## Mn1 Ta5 [Cmmm, orthorhombic], (001)-plane biaxial strain: -4.5%
r2SCAN results
volume: 16.1 Å³/atom

## Cr7 V1 [I4/mmm, tetragonal], at 4 gigapascals
SevenNet-l3i5 (machine-learned potential) results
volume: 11.6 Å³/atom

## Au5 Ba1 Mg5 Sr1 [Pmmm, orthorhombic]
PBEsol results
volume: 22.5 Å³/atom

## Ga3Al2N4P [R3m], -1.2% uniaxial strain along [0001]
PBEsol results
volume: 12.4 Å³/atom